DFT results

r2SCAN gives O substituting for F (site 2 of 4) in BaBr2F8 (space group I-4) (1 in 32) a substitution energy of 2.34 eV.